First-principles data

NH2/NH-terminated a-Si3N4 (4.3 NH2 nm⁻², 4.3 NH nm⁻²), C atom (in a molecule with no bond to the surface; bonded to 3 H and Si; one of 6 alike) of intact adsorbed SiMe3(NHSiMe3), adsorbate coverage of 0.86 per nm²
functional: HSE06 ΔSCF on r2SCAN+rVV10 geometries
remark: its lab check passed, but had no case like this; one small patch, and a learned potential made the glass; the surface is metastable, as it has a lower form
C 1s binding energy (referenced to the vacuum level of the adsorbate-free surface, calibrated to one measured line): 288.28 eV

bare m-ZrO2(-111) surface, C atom (in C12H29N3Ta; bonded to 2 H, N and C; one of 4 alike) of reacted Ta(NtBu)(NEt2)3 (split into C12H29N3Ta (on O and Zr) and C4H10N (on Zr)), adsorbate coverage of 0.56 per nm²
functional: PBEsol ΔSCF on r2SCAN+rVV10 geometries
remark: its lab check passed, but had no case like this; other products may be lower
C 1s binding energy (referenced to the vacuum level of the adsorbate-free surface, calibrated to one measured line): 291.15 eV